Within PBEsol, Vac_Cu[0] in Cu₂MnGaSe₄ in I4̄2m, tetragonal (32-atom host supercell, chemical potentials taken from the elemental phases) is found to have a formation energy E_f of 0.77 eV.
Within PBEsol, Lu_Ca in matlockite-type calcium hydride chloride (sublattice concentration 1/8) (remark: doubtful: the moment doesn't fit the electron count, so bands are partly filled on this k-mesh) is found to have a computed largest gap near EF of 3.612 eV and a computed ε(lowest unoccupied) − ε(highest occupied) of 0.000 eV.